DFT results

amorphous SiO2 terminated with free OH groups at 1.4 per nm², etch step (*O)2SiF2 + HF(g) → (*O)SiF3 + *OH (HF breaking the Si-O back bond; once the site has reacted with 1 HF), Si site with initial bond lengths Si-F 1.58, 1.58 Å and Si-O 1.59, 1.61 Å, breaking the 1.59 Å bond, 1.45 nm² cell by HSE06-D3(BJ)//r2SCAN+rVV10 with a ωB97M-V cluster correction (remark: r2SCAN+rVV10 missed its lab check on barriers; one patch of a glass that a learned potential made; one site of one small amorphous model; the surface is metastable, as it has a lower form) => forward barrier from the adsorbed state 1.05 eV, energy of the transition state with respect to the infinitely separated reactants 0.58 eV, effective activation energy Ea,eff (greatest rise from any state to any later state) 1.05 eV